crystal  case  functional  remark  result
Si(100)-(2×1), with one H on each dimer atom  band of the antisymmetric deformation of CH3 bonded to C (mixed with the C-O stretch of O bonded to C and Ir; 9 modes per cell) at the reacting site after the step Si-H* + Ir(acac)3 → Si-Ir(acac)2* + Hacac, 1.2 nm² cell  rev-vdW-DF2  the product may have lower forms  intensity-weighted centroid of the harmonic frequencies 1416 cm⁻¹
an extra F atom in amorphous Ti37Al27C36  mean over cells  r2SCAN  not checked against measurements; a site's energy may be too low, if the glass itself settled; a cell of the glass isn't fully settled; the settled glass's own saddles weren't calculated, which makes the barrier unsure; a most stable site has a host atom moved to another place, and a lower one may have been missed; the glass itself settled at a site, which makes this unsure; a learned potential made the glass  quantum zero-point correction to the diffusion activation energy -0.01 eV
amorphous In-Ga-Zn-O (In:Ga:Zn = 2:1:3)  O atom (bonded to 3 In and 1 Zn; 3.15 Å from the defect) at an O vacancy holding one H (charge +1; as H on metal; the missing O was bonded to 2 In, 1 Ga and 1 Zn; nearest metals Ga at 1.7 Å, In at 2.2 Å, In at 2.5 Å, Zn at 2.5 Å and Ga at 3.2 Å)  HSE06 on r2SCAN geometries  such values missed their lab check; a learned potential made the glass  ¹⁷O NMR quadrupolar coupling parameter C_Q 2.47 MHz
β-Si3N4(0001) (clean, reconstructed surface)  one impact of a neutral 50 eV Ar atom, incident at 75° from the normal, on a line that passes 0.98 Å from N at the top and 1.38 Å from Si 0.6 Å below the top, slab at 0 K, at the moment of the greatest force on the projectile  HSE06 on r2SCAN geometries  not checked against measurements; one trajectory, not a mean  potential energy change ΔE_pot from the resting slab and far-off projectile 8.75 eV